When MgAl2SnO6 [R32] is calculated with DFT-PBE, the CBM effective mass is 0.30 m0.
When Zr2As3NS12 [Pm] is calculated with DFT-PBE, the CBM effective mass is 0.63 m0.